Compound	Space group	Functional	Result
Cs4GeBr6	R-3c	r2SCAN+rVV10	mean Bader effective charge QB of Cs 0.84 e; mean Bader effective charge QB of Ge 0.99 e; mean Bader effective charge QB of Br -0.72 e
Cu₂I₄Mn	P4̄2m	r2SCAN+U+rVV10	mean Bader effective charge QB of Cu 0.38 e; mean Bader effective charge QB of Mn 1.15 e; mean Bader effective charge QB of I -0.48 e